Task: estimate the PBEsol on r²SCAN+rVV10 geometries result for a free-standing (101) slab of tetragonal (P42/nmc) HfO2 with 6 cation layers (indexed on a 3.6 × 3.6 × 5.2 Å cell, bare, doped with 1 Al for Hf and 1 interstitial H per 45 Å² cell, dopants in the outermost cation layer) (remark: the same calculation in r2SCAN+rVV10 missed its lab check; includes the doped film's leaving its phase; the doped film is only metastable with the dopants in the middle).
Answer: ΔE_seg vs. mid-slab site (< 0 if segregation is favored) -1.981 eV per Al